DFT results

When the band of the symmetric Mo-F stretch of F bonded to Mo (one mode per cell) at the reacting site after the step MoF6 → MoF5* + F* on clean (-111) facet of m-HfO<sub>2</sub> (1.3 nm² cell) is calculated with r2SCAN+rVV10 (remark: other bonds also changed, which the equation doesn't show; the product may have lower forms), the ⟨d⟩ of the stretching bonds is 1.845 Å and the k<sub>∥</sub> (Cartesian, interatomic, along the bond) is 23.3 eV/Å².
We ran rev-vdW-DF2 on the band of the Si-O stretch of OH bonded to Si (mixed with the motion of the slab's own bonds; 3 modes per cell) at the reacting site after the step O-HfCl3* + HCOOH → O-HfCl2(O2CH)* + HCl (earlier: HfCl4 binds at O-H and loses Cl as HCl) on hydroxylated (101) face of α-cristobalite SiO<sub>2</sub> with 4.9 OH nm⁻² present as single silanols (1.6 nm² cell) (remark: the product may have lower forms) and found that its ⟨d⟩ of the stretching bonds is 1.632 Å.
We ran rev-vdW-DF2 on the band of the symmetric Rh-C stretch of CH3 bonded to two Rh (one mode per cell) at the reacting site after the step AlMe3 → AlMe2* + Me* on bare Rh(111) surface (1.0 nm² cell) (remark: the product may have lower forms) and found that its ⟨d⟩ of the stretching bonds is 2.150 Å.
We ran rev-vdW-DF2 on the band of the symmetric Mo-F stretch of F bonded to Mo (mixed with the motion of the slab's own bonds; one mode per cell) at the reacting site after the step N-H* + MoF6 → N-MoF5* + HF on β-Si3N4(0001) with 6.0 NH2 and 6.0 NH per nm² (1.5 nm² cell) (remark: other bonds also changed, which the equation doesn't show; the product may have lower forms) and found that its ⟨d⟩ of the stretching bonds is 1.909 Å.
We ran r2SCAN+rVV10 on the band of the O-H stretch of weakly hydrogen-bonded OH bonded to Ge (one mode per cell) at the reacting site after the step O-H* + HfCl4 → O-HfCl3* + HCl on 2×1-reconstructed (100) face of germanium with each row consisting of identically oriented OH–Ge–Ge–H dimers (1.3 nm² cell) (remark: the product may have lower forms) and found that its ⟨d⟩ of the stretching bonds is 0.969 Å, its k<sub>∥</sub> (Cartesian, interatomic, along the bond) is 47.5 eV/Å² and its d(H···O) is 2.53 Å.
When the band of the C-C stretch of CH3 bonded to C (the 3rd highest in wavenumber of 3 such; 2 modes per cell) at the reacting site after the step Si-H* + Mo(NtBu)2(NMe2)2 → Si-Mo(NtBu)2(NMe2)* + HNMe2 on Si(100)-(2×1)-H phase with all dimers doubly occupied as H–Si–Si–H (1.2 nm² cell) is calculated with GGA-PBEsol (remark: the product may have lower forms), the ⟨d⟩ of the stretching bonds is 1.531 Å.
When the band of the antisymmetric Ga-N stretch of N bonded to three Ga and Hf (mixed with the symmetric Hf-N stretch of N bonded to three Ga and Hf; the highest in wavenumber of 3 such; one mode per cell) at the reacting site after the step HfCl4 → HfCl3* + Cl* on bare GaN(10-10) (1.0 nm² cell) is calculated with GGA-PBEsol (remark: the product may have lower forms), the ⟨d⟩ of the stretching bonds is 1.995 Å.
We ran r2SCAN+rVV10 on the band of the C-H stretch of CH bonded to three C (5 modes per cell) at the reacting site before the step C-H* + Hf(NMe2)4 → C-Hf(NMe2)3* + HNMe2 on H-passivated diamond(111) with a single H on each top-layer C (0.9 nm² cell) and found that its ⟨d⟩ of the stretching bonds is 1.106 Å and its k<sub>∥</sub> (Cartesian, interatomic, along the bond) is 26.5 eV/Å².
When the band of the symmetric N-H stretch of weakly hydrogen-bonded NH2 bonded to Al (2 modes per cell) at the reacting site before the step N-H* + N-Hf(NH2)3* → (N)2Hf(NH2)2* + NH3 (earlier: HfCl4 binds at N-H and loses Cl as HCl, then NH3 replaces the grafted group's Cl with NH2, releasing HCl (three times)) on AlN(10-10) with NH<sub>2</sub> and H coadsorbed one per site on all first-layer Al and N atoms respectively (0.9 nm² cell) is calculated with GGA-PBEsol (remark: another conformer than in r2SCAN+rVV10), the ⟨d⟩ of the stretching bonds is 1.026 Å.
When the band of the Ga-F stretch of F bonded to Ga and W (mixed with the W-O stretch of OH bonded to Ga and W; one mode per cell) at the reacting site before the step O-WF5* + H2O → O-WF4(OH)* + HF (earlier: WF6 binds at O-H and loses F as HF) on amorphous InGaZnO<sub>4</sub> slab bearing 6.9 OH per square nanometer of surface (1.2 nm² cell) is calculated with rev-vdW-DF2 (remark: one small patch, and a learned potential made the glass), the ⟨d⟩ of the stretching bonds is 1.968 Å.
When the band of the N-Si stretch of Si bonded to three C and N (mixed with the Ti-N stretch of N bonded to Si and five Ti; motion of the slab's own bonds; one mode per cell) at the reacting site after the step SiMe3Cl → SiMe3* + Cl* on bare TiN(100) (1.2 nm² cell) is calculated with GGA-PBEsol (remark: the product may have lower forms), the ⟨d⟩ of the stretching bonds is 1.774 Å.
When the band of the symmetric C-H stretch of CH3 bonded to C (one mode per cell) at the reacting site after the step O-SiMe3* + ZnEt2 → O-ZnEt* + SiMe3Et (earlier: SiMe3(NMe2) binds at O-H and loses NMe2 as HNMe2) on hydroxyl-terminated α-Al<sub>2</sub>O<sub>3</sub>(0001) (15.3 μ-OH/nm²) (1.4 nm² cell) is calculated with r2SCAN+rVV10 (remark: the product may have lower forms), the ⟨d⟩ of the stretching bonds is 1.097 Å and the k<sub>∥</sub> (Cartesian, interatomic, along the bond) is 28.6 eV/Å².
When the band of the antisymmetric N-H stretch of NH2 bonded to two Ir (2 modes per cell) at the reacting site after the step N2H4 → NH2* + NH2* (N2H4 dissociates at its N-N bond) on bare Ir(111) surface (1.0 nm² cell) is calculated with r2SCAN+rVV10 (remark: the product may have lower forms), the ⟨d⟩ of the stretching bonds is 1.016 Å and the k<sub>∥</sub> (Cartesian, interatomic, along the bond) is 40.2 eV/Å².
We ran GGA-PBEsol on the band of the antisymmetric Ru-B stretch of B bonded to three Ru (the lower in wavenumber of 2 such; one mode per cell) at the reacting site after the step BH3 → BH2* + H* on bare Ru(0001) surface (1.0 nm² cell) (remark: the product may have lower forms) and found that its ⟨d⟩ of the stretching bonds is 2.081 Å.
We ran r2SCAN+rVV10 on the band of the C-O stretch of O bonded to C and two Mo (the highest in wavenumber of 3 such; one mode per cell) at the reacting site after the step Ru(dmbd)(CO)3 → Ru(dmbd)(CO)2* + CO* (dmbd = 2,3-dimethylbutadiene) on bare Mo(110) surface (1.1 nm² cell) (remark: the product may have lower forms) and found that its ⟨d⟩ of the stretching bonds is 1.276 Å and its k<sub>∥</sub> (Cartesian, interatomic, along the bond) is 40.6 eV/Å².